First-principles data

r²SCAN+rVV10 run on La₄N₃(201) (space group No. 12) finished: surface energy σ = 0.92 J/m^2
r²SCAN run on Ca₁₆NiSi₇O₃₂(11-1) (space group No. 1) finished: surface energy σ = 1.05 J/m^2
r²SCAN run on Ag₂₄TeS₇F₈(01-12) (space group No. 146) finished: surface energy σ = 0.33 J/m^2
r²SCAN run on HfZrAs (space group Pnnm) finished: ρ_calc = 9.56 g/cm3, E_hull (compound itself excluded from the hull) = -14 meV atom⁻¹, energy of cohesion = 6.00 eV atom⁻¹, density of states at the Fermi energy = 0.53 per eV per atom
the study of doping limits (r²SCAN, against HSE06's band edges) run on R-Nb₂O₅ finished: E_F − E_V at the p-type doping limit = 1.64 eV
r²SCAN run on La₃BiO₆ (space group No. 63) finished: ρ_calc = 6.76 g/cm3, E_hull (compound itself excluded from the hull) = 12 meV atom⁻¹, energy of cohesion = 6.21 eV atom⁻¹
r²SCAN+D4 run on HfTaSe (space group P4/nmm) finished: ρ_calc = 12.03 g/cm3, E_hull (compound itself excluded from the hull) = 35 meV atom⁻¹, density of states at the Fermi energy = 0.65 per eV per atom
r²SCAN run on Zr₂WSi₂ (space group No. 127) finished: B_0 = 181 GPa
r²SCAN run on FeIr₈ (space group No. 139) finished: root-mean-square Fermi speed ⟨v_F²⟩^(1/2) = 4.12 10⁵ m/s, intraband plasma frequency for a-axis polarisation = 5.32 eV, unscreened plasma frequency along b = 5.32 eV, c-axis plasma frequency = 5.40 eV
r²SCAN+rVV10 run on Y₃Pd₄Ga₇(010) (space group No. 12) finished: workfunction = 4.25 eV
r²SCAN+rVV10 run on InGa₃Sb₄ (space group No. 215) finished: ρ_calc = 5.62 g/cm3, E_hull (compound itself excluded from the hull) = 14 meV atom⁻¹, energy of cohesion = 3.06 eV atom⁻¹
r²SCAN run on Ba2PCl (space group R-3m) finished: ρ_calc = 3.98 g/cm3, E_hull (compound itself excluded from the hull) = -53 meV atom⁻¹, energy of cohesion = 4.15 eV atom⁻¹ [experimental value: density 4.01 g/cm³ (anti-α-NaFeO2 type)]